Computed values

Compound & Case & Theory & Quadrupole coupling constant CQ(²⁷Al) [MHz] & Site spin magnetisation (Voronoi-cell integration) [electrons] \\
\hline
AlN (aluminum nitride) & V_N–Li_Al center, charge +2, spin 1/2, about Cs symmetry, nucleus: Al with 4 N at 1.89 to 1.90 Å, 2.87 Å from the atom with the most spin & PBEsol on HSE06 geometries & 1.46 & -0.002 \\
α-alumina & H_i–Ca_Al center, charge +1, spin 1/2, about C1 symmetry, nucleus: Al with 6 O at 1.85 to 1.98 Å, 1.87 Å from the atom with the most spin & PBEsol on HSE06 geometries & -1.64 & -0.004 \\